hybrid DFT (HSE06) predicts that monoclinic InScGe2O7 [C2] (remark: doubtful: it includes the strain energy of another functional's geometry) has a formation enthalpy of -2.23 eV per atom.
HSE06+D3 predicts that triclinic Na2H16SO12 [P-1] (+1.5% biaxial strain parallel to (001)) has a lattice constant a of 7.998 angstrom, a b-axis length of 8.191 angstrom, a cell length c of 8.112 angstrom, a theoretical density of 1.799 g/cm^3, a mean NN distance of 1.145 angstrom and a minimum first-shell coordination distance d_min of Na of 2.345 angstrom.
SevenNet-l3i5 (machine-learned potential) predicts that tetragonal Ca2Ir4InSi3 [P-4m2] has a bulk modulus B0 of 142 GPa.
M06-SX predicts that rhombohedral Y2CoCuO6 [R-3] (remark: doubtful) has a largest single-site spin moment (m_max) of 1.032 μB.
vdW-DF2 gives monoclinic MnFeCo3Ni3 [C2/m] a V/N of 12.0 Å^3/atom.
r2SCAN+rVV10 predicts that tetragonal CuZr2Sb3 [P-4m2] (+2% biaxial strain parallel to (001)) has an electronic density of states near the Fermi level (within about 0.2 eV) of 0.467 states/eV per atom, a strain energy Es of 8.805 meV atom⁻¹ and an average of the two in-plane principal stresses (tension taken as positive) of 3.295 GPa.
TASK gives trigonal BaMnOsO6 [P312] a net magnetization of 0.56 μ_B/atom.
DFT (r2SCAN) predicts that ZrGe2 [I4/mmm] has a theoretical density of 7.233 g/cm^3, a mean NN distance of 2.811 angstrom, a lattice constant a of 3.420 angstrom, a cell length c of 9.281 angstrom and a minimum pair distance r_min around Zr sites of 2.938 angstrom.
DFT (r2SCAN) predicts that tetragonal Pt3Ni4Si [P4/mmm] (at 9 GPa) has an electronic density of states near the Fermi level (within about 0.2 eV) of 0.724 states/eV per atom, a spin polarization near the Fermi level of -40.73 % and a largest single-site spin moment (m_max) of 0.862 μB.
DFT (PBEsol) predicts that rhombohedral Ca4N2HBr [R-3m] has a V/N of 17.7 Å^3/atom.
DFT (r2SCAN) gives tetragonal MnFeZn2 [I4/mmm] (at 3 GPa) a bulk modulus B0 of 132 GPa.
DFT (r2SCAN) predicts that monoclinic Ba2Y2O5 [P21/c] (remark: doubtful: the cell's symmetry or starting geometry may have kept it from a lower structure) has a V/N of 24.7 Å^3/atom.
SevenNet-0 (machine-learned potential) predicts that InAl4N2As3 [R3m] (remark: without LO-TO splitting) has a highest Γ-point phonon frequency of 664 cm⁻¹.
DFT (r2SCAN) predicts that cubic Rb2LiCdF6 [Fm-3m] (-1% biaxial strain parallel to (001)) has an electronic density of states near the Fermi level (within about 0.2 eV) of 0.725 states/eV per atom, a strain energy Es of 0.950 meV atom⁻¹ and an average of the two in-plane principal stresses (tension taken as positive) of -0.802 GPa.
MACE-MPA-0 (machine-learned potential) gives monoclinic KZr2PbO6 [C2/c] a bulk modulus B0 of 36 GPa.
M06-SX gives monoclinic SnSb2O6 [C2/c] (-2.4% biaxial strain parallel to (001)) a theoretical Eg of 0.81 eV.